DFT results

At the HSE06 on r2SCAN geometries level, an In atom (bonded to 6 O; 3.66 Å from the defect) at an O vacancy holding one H (charge +1; as H on metal; the missing O was bonded to 1 In and 2 Ga; nearest metals Ga at 1.7 Å, In at 2.0 Å, Ga at 2.8 Å, Ga at 2.9 Å and Ga at 3.3 Å) in a-In–Ga–Zn–O with cation ratio In:Ga:Zn = 2:3:1 (remark: such values missed their lab check, which had only other elements; a learned potential made the glass) shows a quadrupole coupling constant C_Q of ¹¹⁵In of 365 MHz.